Computed values

According to ωB97M-V/SMD//B3LYP-D4 with no outer waters, aqueous-phase [WOF4(H2O)]− (distorted octahedral, S = 1/2) has a W IAO atomic charge of 2.04 e, a ⟨q_IAO⟩ of the F ligands of -0.62 e, a net charge on the oxo O atom from IAO population analysis of -0.68 e, an OH2 ligand group charge from intrinsic atomic orbital analysis of 0.12 e, a q_IAO(most positive H) of 0.434 e and an electron spin population at the tungsten centre of 0.92.